First-principles data

According to PBEsol, Pb2AlTaO6 [P4/mmm] has an elastic constant C13 of 118.1 GPa, an elastic constant C33 of 300.6 GPa, an elastic constant C44 of 108.7 GPa, a Poisson's ratio (Hill average) of 0.258, a longitudinal speed of sound in a polycrystal of 5.865 km/s and a transverse speed of sound in a polycrystal of 3.349 km/s.